crystal & case & theory & remark & result \\
\hline
the gas-phase dissociative ionization e⁻ + IrCp(CO)(thf) → IrCp(CO) + THF⁺ + 2 e⁻ & thf: tetrahydrofuran & PBE0-D3(BJ)//ωB97X-D3(BJ) & not checked against measurements; a ground state's spin is unsure & thermochemical threshold energy at 0 K 10.14 eV \\
bare monoclinic HfO2(-111) & O atom (bonded to C, and to Hf of the surface) of intact adsorbed EtCOOH, coverage 0.76 per nm² & r2SCAN ΔSCF on r2SCAN+rVV10 geometries & not checked against measurements; at best metastable, as a reacted form is lower; a bond of the surface opens & core-level O 1s binding-energy shift (relative to O bonded to C in gaseous EtCOOH) -1.64 eV; initial-state part of the O 1s shift (relative to O bonded to C in gaseous EtCOOH) 0.25 eV; final-state (screening) part of the O 1s shift (relative to O bonded to C in gaseous EtCOOH) -1.89 eV \\